Formula	Symmetry	Case	observed	Functional	Remark	Result
beta-tin(IV) nitride	-	-	Sn3N4 (γ, spinel, Fd-3m): density 7.42 g/cm³	DFT (PBEsol)	-	density 5.934 g/cc; nearest-neighbor distance averaged over all atoms 2.026 angstrom; lattice parameter a 8.814 angstrom; lattice parameter c 3.429 angstrom; Sn-site bond length averaged over the 4 nearest neighbours 2.036 angstrom
Hf$_{2}$S$_{8}$TiV	Pm, No. 6	-	-	DFT (PBE)	-	density 4.409 g/cc; nearest-neighbor distance averaged over all atoms 2.355 angstrom; lattice parameter a 4.991 angstrom; b-axis length 4.913 angstrom; lattice parameter c 10.94 angstrom; lattice angle β of the conventional cell 90.39 degrees
Mo$_{2}$Ru	P$\bar{3}$m1, No. 164	-	-	DFT (PBEsol)	-	density 10.98 g/cc; nearest-neighbor distance averaged over all atoms 2.638 angstrom; lattice parameter a 4.344 angstrom; lattice parameter c 2.712 angstrom; Ru-site bond length averaged over the 8 nearest neighbours 2.702 angstrom
AuCuO$_{2}$	R$\bar{3}$m, No. 166	-	-	DFT (PBE)	-	density 8.251 g/cc; nearest-neighbor distance averaged over all atoms 1.917 angstrom; lattice parameter a 3.530 angstrom; lattice parameter c 16.36 angstrom; Au-site bond length averaged over the 6 nearest neighbours 2.235 angstrom
Ge$_{3}$Se$_{5}$Sn$_{2}$	C2/m, No. 12	-	-	DFT (PBEsol)	-	density 6.028 g/cc; nearest-neighbor distance averaged over all atoms 2.797 angstrom; lattice parameter a 13.47 angstrom; b-axis length 4.037 angstrom; lattice parameter c 9.887 angstrom; lattice angle β of the conventional cell 119.5 degrees
In$_{4}$SSe$_{3}$	P3m1, No. 156	-	-	PBE+D3(BJ)	doubtful	density 5.292 g/cc
HgMg$_{2}$O$_{4}$Zn	P4mm, No. 99	-	-	DFT (PBE)	-	density 6.667 g/cc; nearest-neighbor distance averaged over all atoms 2.077 angstrom; lattice parameter a 3.011 angstrom; lattice parameter c 10.40 angstrom; Hg-site bond length averaged over the 6 nearest neighbours 2.460 angstrom
LaN$_{4}$Sc$_{3}$	I4/mmm, No. 139	-	-	DFT (PBEsol)	-	density 5.233 g/cc; nearest-neighbor distance averaged over all atoms 2.284 angstrom; lattice parameter a 4.736 angstrom; lattice parameter c 9.333 angstrom; La-site bond length averaged over the 6 nearest neighbours 2.404 angstrom
SSeTi	P3m1, No. 156	-	-	PBE+D3(BJ)	-	density 4.461 g/cc; nearest-neighbor distance averaged over all atoms 2.476 angstrom; lattice parameter a 3.415 angstrom; lattice parameter c 11.71 angstrom; Ti-site bond length averaged over the 6 nearest neighbours 2.477 angstrom
HfPtTe4	P2/m	-	-	PBE+D3(BJ)	-	density 9.075 g/cc; nearest-neighbor distance averaged over all atoms 2.771 angstrom; lattice parameter a 6.071 angstrom; b-axis length 3.993 angstrom; lattice parameter c 6.674 angstrom; lattice angle β of the conventional cell 91.05 degrees
AlBGa$_{2}$Sb$_{4}$	Pm, No. 6	-	-	DFT (PBE)	-	density 5.133 g/cc; nearest-neighbor distance averaged over all atoms 2.500 angstrom; lattice parameter a 6.979 angstrom; b-axis length 4.198 angstrom; lattice parameter c 7.336 angstrom; lattice angle β of the conventional cell 90.05 degrees
Au$_{2}$CdGeRu$_{2}$	P$\bar{6}$m2, No. 187	-	-	DFT (PBE)	-	density 13.16 g/cc; nearest-neighbor distance averaged over all atoms 2.662 angstrom; lattice parameter a 4.540 angstrom; lattice parameter c 5.522 angstrom; Ru-site bond length averaged over the 11 nearest neighbours 2.833 angstrom
BiNbO$_{6}$Pb$_{2}$	P4/mmm, No. 123	-	-	DFT (PBEsol)	-	density 9.050 g/cc; nearest-neighbor distance averaged over all atoms 2.218 angstrom; lattice parameter a 4.211 angstrom; lattice parameter c 8.405 angstrom; Nb-site bond length averaged over the 2 nearest neighbours 1.913 angstrom
B$_{5}$N$_{6}$Sc	R32, No. 155	-	-	PBE+D3(BJ)	-	density 2.667 g/cc; nearest-neighbor distance averaged over all atoms 1.508 angstrom; lattice parameter a 4.624 angstrom; lattice parameter c 18.47 angstrom; Sc-site bond length averaged over the 3 nearest neighbours 1.951 angstrom
AlB3As4	P-6m2	-	-	PBE+D3(BJ)	-	density 3.764 g/cc; nearest-neighbor distance averaged over all atoms 2.077 angstrom; lattice parameter a 3.596 angstrom; lattice parameter c 14.14 angstrom; As-site bond length averaged over the 3 nearest neighbours 2.077 angstrom
LiZnSn2	P-3m1	-	-	DFT (PBE)	-	density 5.652 g/cc; nearest-neighbor distance averaged over all atoms 2.784 angstrom; lattice parameter a 4.351 angstrom; lattice parameter c 5.551 angstrom; Zn-site bond length averaged over the 8 nearest neighbours 2.789 angstrom
RuRhNiAl3	P4mm	-	-	DFT (PBE)	-	density 7.265 g/cc; nearest-neighbor distance averaged over all atoms 2.551 angstrom; lattice parameter a 3.002 angstrom; lattice parameter c 8.713 angstrom; Rh-site bond length averaged over the 14 nearest neighbours 2.766 angstrom
AgIn$_{2}$	P6/mmm, No. 191	-	-	DFT (PBE)	-	density 7.801 g/cc; nearest-neighbor distance averaged over all atoms 3.024 angstrom; lattice parameter a 5.233 angstrom; lattice parameter c 3.030 angstrom; In-site bond length averaged over the 11 nearest neighbours 3.218 angstrom
zinc-blende ZnSe	F-43m	+3.6% biaxial strain in the (001) plane	unstrained ZnSe (F-43m): density 5.27 g/cm³ (Irtran 4)	DFT (PBEsol)	-	density 5.217 g/cc; nearest-neighbor distance averaged over all atoms 2.465 angstrom; minimum first-shell distance around Se 2.465 angstrom; longest Se–neighbour distance in the first coordination sphere 2.465 angstrom; (001) out-of-plane strain -4.455 %
CaO$_{6}$SrZr$_{2}$	Imm2, No. 44	-	-	r2SCAN meta-GGA	-	density 4.976 g/cc; nearest-neighbor distance averaged over all atoms 2.156 angstrom; lattice parameter a 5.801 angstrom; b-axis length 8.101 angstrom; lattice parameter c 5.768 angstrom; Zr-site bond length averaged over the 6 nearest neighbours 2.098 angstrom
cesium magnesium tribromide (CsMgBr₃)	#194	-	-	DFT (PBEsol)	-	density 4.128 g/cc; nearest-neighbor distance averaged over all atoms 2.884 angstrom; lattice parameter a 7.551 angstrom; lattice parameter c 6.466 angstrom; Mg-site bond length averaged over the 6 nearest neighbours 2.660 angstrom
CTaW	P3m1, No. 156	-	-	DFT (PBEsol)	-	density 16.14 g/cc; nearest-neighbor distance averaged over all atoms 2.133 angstrom; lattice parameter a 3.073 angstrom; lattice parameter c 4.739 angstrom; Ta-site bond length averaged over the 3 nearest neighbours 2.164 angstrom
vacancy-ordered double perovskite Cs2WCl6	Fm-3m	-	a = 10.27 Å (K2PtCl6 type, X-ray powder diffraction)	DFT (PBE)	-	density 3.725 g/cc; nearest-neighbor distance averaged over all atoms 2.692 angstrom; lattice parameter a 10.57 angstrom; W-site bond length averaged over the 6 nearest neighbours 2.390 angstrom
B$_{2}$O$_{6}$PbSn	R$\bar{3}$, No. 148	-	-	DFT (PBEsol)	-	density 6.093 g/cc; nearest-neighbor distance averaged over all atoms 1.567 angstrom; lattice parameter a 4.979 angstrom; lattice parameter c 16.89 angstrom; Sn-site bond length averaged over the 6 nearest neighbours 2.063 angstrom
AsSb$_{7}$	R3m, No. 160	-	-	DFT (PBE)	-	density 6.216 g/cc; nearest-neighbor distance averaged over all atoms 2.852 angstrom; lattice parameter a 8.617 angstrom; lattice parameter c 11.55 angstrom; As-site bond length averaged over the 6 nearest neighbours 3.168 angstrom
CuGaSTe	Pmm2, No. 25	-	-	DFT (PBEsol)	-	density 5.414 g/cc; nearest-neighbor distance averaged over all atoms 2.373 angstrom
AgS$_{3}$Ta	Amm2, No. 38	-	AgS3Ta (phase not stated): density 6.82 g/cm³ (orthorhombic, layered)	DFT (PBEsol)	-	density 6.738 g/cc; nearest-neighbor distance averaged over all atoms 2.414 angstrom; lattice parameter a 4.167 angstrom; b-axis length 7.575 angstrom; lattice parameter c 6.011 angstrom; Ag-site bond length averaged over the 11 nearest neighbours 3.131 angstrom
zirconium monocarbide (ZrC)	P6$_{3}$/mmc, No. 194	-	ZrC (fcc, Fm-3m): density 6.56 g/cm³	r2SCAN meta-GGA	-	density 6.573 g/cc; nearest-neighbor distance averaged over all atoms 2.354 angstrom; lattice parameter a 3.366 angstrom; lattice parameter c 5.317 angstrom; minimum pair distance r$_{min}$ around Zr sites 2.354 angstrom
CoNiSi$_{2}$Ti$_{2}$	P2$_{1}$/m, No. 11	-	-	DFT (PBE)	-	density 5.681 g/cc; nearest-neighbor distance averaged over all atoms 2.391 angstrom; lattice parameter a 6.142 angstrom; b-axis length 3.676 angstrom; lattice parameter c 6.979 angstrom; lattice angle β of the conventional cell 90.67 degrees
Ag$_{5}$Co$_{3}$Ru$_{2}$	P$\bar{6}$m2, No. 187	-	-	DFT (PBE)	-	density 10.26 g/cc; nearest-neighbor distance averaged over all atoms 2.638 angstrom; lattice parameter a 2.758 angstrom; lattice parameter c 22.55 angstrom; Ag-site bond length averaged over the 12 nearest neighbours 2.854 angstrom
Ge3Sc2Se3Te3	C2/m	-	-	DFT (PBEsol)	-	density 5.715 g/cc; nearest-neighbor distance averaged over all atoms 2.747 angstrom; lattice parameter a 12.78 angstrom; b-axis length 5.624 angstrom; lattice parameter c 7.975 angstrom; lattice angle β of the conventional cell 109.9 degrees
AuAlTe2	I4/mcm	-	-	DFT (PBE)	-	density 7.503 g/cc; nearest-neighbor distance averaged over all atoms 2.795 angstrom; lattice parameter a 8.107 angstrom; lattice parameter c 6.455 angstrom; Al-site bond length averaged over the 4 nearest neighbours 2.651 angstrom